DFT results

Task: estimate the DFT (r2SCAN) result for KAgPbF6 (R3).
Answer: density ρ 4.64 g/cc, energy relative to competing phases 36 meV atom⁻¹ and E_coh per atom 3.46 eV atom⁻¹

Q: What does r2SCAN+U give for Cs2NiFeO4 (P2221)?
A: The highest magnetic moment on any atom is 3.63 μ_B, the μ_0M is 0.00 T and the ferromagnetic stabilization energy relative to the lowest competing magnetic order is -339 meV per magnetic atom.